{"formula": "Sc₂Fe₃Si", "sg": "P6₃/mmc, hexagonal", "xc": "r²SCAN", "formation energy from the elements [eV atom⁻¹]": -0.43}
{"formula": "perovskite YScO₃", "xc": "r²SCAN+rVV10", "modulus of elasticity in shear [GPa]": 91, "Young's modulus E [GPa]": 235}
{"formula": "Y2Mo3Ge4", "sg": "Pnma", "xc": "r²SCAN", "formation energy from the elements [eV atom⁻¹]": -0.57}
{"formula": "Er3Pd2CuIn3", "sg": "P-62m", "xc": "r²SCAN+rVV10", "modulus of elasticity in shear [GPa]": 46, "Young's modulus E [GPa]": 119}
{"formula": "CaAgAs2", "sg": "Pnma", "xc": "isotropic Eliashberg theory in r²SCAN", "isotropic Eliashberg Tc [K]": 1.9}
{"formula": "Bi2NiO6", "sg": "P42/mnm", "xc": "r²SCAN+U", "remark": "without scattering by spins", "κph,a (300 K, r2SCAN+U BTE) [W/m-K]": 10.79, "b-axis lattice thermal conductivity κl at room temperature from Boltzmann transport theory at the r²SCAN+U level [W/m-K]": 10.79, "phonon thermal conductivity in the c direction at room temperature from the BTE with r2SCAN+U force constants [W/m-K]": 11.25, "lattice thermal conductivity along the most conductive direction at room temperature (BTE, r2SCAN+U) [W/m-K]": 11.25, "average lattice thermal conductivity of the isotopically pure crystal at room temperature (BTE, r2SCAN+U) [W/m-K]": 10.98}
{"formula": "Tl₂PdF₅", "sg": "P4/mmm, tetragonal", "xc": "r²SCAN", "cell volume per atom [Å³ per atom]": 19.1}
{"formula": "Sr₃TaSb₃O", "sg": "Pnma, orthorhombic", "xc": "r²SCAN+rVV10", "phonon mean-free-path at a normalised accumulated thermal conductivity of 0.5 at room temperature (Peierls–Boltzmann equation, r²SCAN) [nm]": 25.1, "four-phonon scattering rate of heat-carrying phonons normalized to their total rate at room temperature (Boltzmann equation, r2SCAN functional) [%]": 6.1}